First-principles data

Compound & Symmetry & Theory & Transverse speed of sound in a polycrystal [km/s] & Elastic Debye temperature [K] \\
\hline
Cu$_3$AgPb$_2$Te$_6$ & P1, No. 1 & PET-MAD-S 1.6 (machine-learned potential) & 1.258 & 134.5 \\
RhCo$_8$ & I4/mmm, No. 139 & r2SCAN meta-GGA & 3.316 & 491.0 \\
Hf3Ti2NbCoSb2 & Amm2 & MACE-MPA-0 (machine-learned potential) & 2.386 & 297.4 \\
BaEuH$_2$Cl$_2$ & Imma, No. 74 & PET-OMat-S (machine-learned potential) & 2.044 & 243.4 \\